DFT results

r²SCAN run on Pt5P2 in C2/c finished: principal EFG component Vzz at the P site = 1.80 ×10²¹ V/m², ηQ(P) = 0.70
r²SCAN run on Th2NpN5 in C2/c finished: principal EFG component Vzz at the Th site = 44.2 ×10²¹ V/m², ηQ(Th) = 0.52, magnitude of e²qQ/h at the Th site = 3327 MHz, highest Th NQR frequency = 953 MHz
r²SCAN run on Sr2Pd2In in Immm finished: principal EFG component Vzz at the Sr site = -4.65 ×10²¹ V/m², ηQ(Sr) = 0.72, magnitude of e²qQ/h at the Sr site = 34.3 MHz, highest Sr NQR frequency = 5.47 MHz, principal EFG component Vzz at the Pd site = 8.64 ×10²¹ V/m², ηQ(Pd) = 0.84
r²SCAN+rVV10 run on C9H12N6OS in P-1 finished: principal EFG component Vzz at the O site = -12.8 ×10²¹ V/m², ηQ(O) = 0.76, magnitude of e²qQ/h at the O site = 7.91 MHz, highest O NQR frequency = 2.18 MHz, principal EFG component Vzz at the S site = -23.0 ×10²¹ V/m², ηQ(S) = 0.76